DFT results

r2SCAN on HSE06 geometries predicts that the Li-B pair (Li_i–B_Si) in alpha-quartz silica (P3221) (charge +1, spin 1/2, about C1 symmetry, nucleus: Li with 4 O at 1.90 to 2.07 Å, part of the defect, 1.9 Å from the atom with the most spin) has an isotropic ⁷Li hyperfine coupling a of -3.77 MHz, an axial ⁷Li hyperfine coupling b (A∥ = a + 2b) of 3.04 MHz, a quadrupole coupling eQVzz/h of ⁷Li of 0.15 MHz and a net spin on the atom (in its Voronoi cell) of -0.001 electrons. r2SCAN on HSE06 geometries gives the Li-Y pair (Li_i–Y_Hf) in monoclinic hafnium oxide (charge -1, spin 1/2, about C1 symmetry, nucleus: Li with 5 O at 1.84 to 2.12 Å and 2 Hf at 2.44 to 2.59 Å, part of the defect, 2.44 Å from the atom with the most spin) (remark: this charge is never the stable one) an isotropic ⁷Li hyperfine coupling a of -0.96 MHz, an axial ⁷Li hyperfine coupling b (A∥ = a + 2b) of 0.64 MHz, a quadrupole coupling eQVzz/h of ⁷Li of -0.31 MHz and a net spin on the atom (in its Voronoi cell) of 0.007 electrons. DD-PBE0 on HSE06 geometries predicts that the Li-Ag pair (Li_i–Ag_Zn) in zinc oxide (ZnO) (charge +1, spin 1/2, about Cs symmetry, nucleus: Li with 3 O at 1.83 to 1.95 Å, 5 Zn at 2.42 to 2.59 Å and 1 Ag at 2.60 Å, part of the defect, 2.6 Å from the atom with the most spin) has an isotropic ⁷Li hyperfine coupling a of -1.71 MHz, an axial ⁷Li hyperfine coupling b (A∥ = a + 2b) of -0.70 MHz, a quadrupole coupling eQVzz/h of ⁷Li of -0.30 MHz and a net spin on the atom (in its Voronoi cell) of -0.004 electrons. DD-PBE0 on HSE06 geometries gives the Sc-Li pair (Sc_Mg–Li_Mg) in magnesium oxide (MgO) (charge +1, spin 1/2, about Cs symmetry, nucleus: Li with 6 O at 1.95 to 2.32 Å, part of the defect, 2.32 Å from the atom with the most spin) (remark: HSE06, which gave the structure, may spread the hole too far) an isotropic ⁷Li hyperfine coupling a of -5.55 MHz, an axial ⁷Li hyperfine coupling b (A∥ = a + 2b) of 2.23 MHz, a quadrupole coupling eQVzz/h of ⁷Li of -0.07 MHz and a net spin on the atom (in its Voronoi cell) of 0.001 electrons. HSE06 predicts that the vacancy-Li pair (V_O–Li_Ga) in beta-gallium oxide (C2/m) (charge +1, spin 1/2, on the Ga site with 4 O at a mean 1.84 Å and the O site with 3 Ga at a mean 1.91 Å, about C1 symmetry, nucleus: Li with 3 O at 1.76 to 1.87 Å, part of the defect, 1.87 Å from the atom with the most spin) has an isotropic ⁷Li hyperfine coupling a of -3.95 MHz, an axial ⁷Li hyperfine coupling b (A∥ = a + 2b) of 3.21 MHz, a quadrupole coupling eQVzz/h of ⁷Li of -0.42 MHz, a field-gradient asymmetry η of 0.74, a net spin on the atom (in its Voronoi cell) of -0.003 electrons and a net p spin on the atom (in its PAW sphere) of -0.001 electrons.